Computed values

With HSE06 on r2SCAN geometries, we obtain for an O atom (bonded to 3 In and 1 Zn; 3.36 Å from the defect) at an O vacancy holding two H (charge +2; as one H on metal and a hydroxyl; the missing O was bonded to 2 In and 2 Ga; nearest metals Ga at 1.8 Å, In at 2.0 Å, Ga at 2.4 Å, In at 2.6 Å and In at 3.7 Å) in non-crystalline InGaZnO4 formed by cooling at 270 kelvin per picosecond (remark: such values missed their lab check; a learned potential made the glass; the sign means little, as η is near 1) an oxygen-17 quadrupolar coupling C_Q of 1.81 MHz.
With HSE06 on r2SCAN geometries, we obtain for an O atom (neighbours Ga at 1.88 Å (which has 4 O), In at 2.12 Å (5 O), In at 2.27 Å (6 O), In at 2.51 Å (5 O); 2.84 Å from the defect) at an O vacancy holding one H (charge +1; as H on metal; the missing O was bonded to 3 In and 1 Ga; nearest metals In at 2.0 Å, Ga at 2.0 Å, In at 2.7 Å, In at 3.3 Å and Ga at 3.6 Å) in amorphous 2:1:1 indium-gallium-zinc oxide (remark: such values missed their lab check; a learned potential made the glass) an oxygen-17 quadrupolar coupling C_Q of -1.69 MHz and a ηQ of 0.85.